Computed values

r2SCAN run on Ti4Rh3Cu4 (Immm, no. 71) finished: cell volume per atom = 13.8 Å³/atom
r2SCAN run on SrCoIO6 (P312, no. 149) finished: cell volume per atom = 13.2 Å³/atom
r2SCAN run on LaHf2Sn (Cmcm, no. 63) finished: cell volume per atom = 27.4 Å³/atom
r2SCAN run on Ni2PdSe4 (P-1, no. 2) finished: cell volume per atom = 18.4 Å³/atom
r2SCAN run on ZrTa4Nb (P-3m1, no. 164) finished: cell volume per atom = 18.7 Å³/atom
r2SCAN run on Ca8Fe3N8 (C2/m, no. 12) finished: cell volume per atom = 15.8 Å³/atom
r2SCAN run on Ti3VGa2C2 (P3m1, no. 156) finished: cell volume per atom = 13.1 Å³/atom
r2SCAN run on Y5Co2Pd (I4/mcm, no. 140) finished: cell volume per atom = 23.5 Å³/atom
r2SCAN run on PdGaAl4 (I4_1/amd, no. 141) finished: cell volume per atom = 17.6 Å³/atom
r2SCAN run on Ba2YTaO6 (C2/m, no. 12) finished: cell volume per atom = 15.1 Å³/atom
r2SCAN run on RbSrAlF6 (Imma, no. 74) finished: cell volume per atom = 15.8 Å³/atom
r2SCAN run on Hf2ZrGa (P4/mmm, no. 123) finished: cell volume per atom = 20.0 Å³/atom